BaAg2In10 (Fmmm); r²SCAN; formation energy: -0.18 eV/atom